First-principles data

Formula & Symmetry & Functional & Bulk modulus [GPa] \\
\hline
V$_{6}$NiBi$_{2}$ & P$\bar{6}$2m & DFT (r2SCAN) & 135 \\
GaAlTe$_{2}$ & P$\bar{6}$m2 & HSE06+D3 & 20 \\